First-principles data

r2SCAN predicts that Rb2CuF6 in I4/mmm has a formation energy of -2.21 eV/atom.

r2SCAN predicts that AlNbHf10Sb4 in I422, #97 has a formation energy of -0.45 eV/atom.